First-principles data

Calculations on calcium titanium trioxide (Pm-3m, no. 221) (in the unit cell of PbTiO3) with r2SCAN yield a wavenumber of the lowest-lying optical phonon at the Brillouin zone centre (negative if imaginary) of -185.9 1/cm, a mean high-frequency relative permittivity of 5.691, a direction-averaged n(0) of 2.385 and a Δn (ne − no) of 0.000. Experiment gives unstrained CaTiO3 (Pnma) an electronic permittivity of 6 (square of refractive index) and a refractive index of 2.35 (average index). Experiment gives unstrained CaTiO3 (perovskite, Pnma) a size of the birefringence of 0.017 (at 589 nm).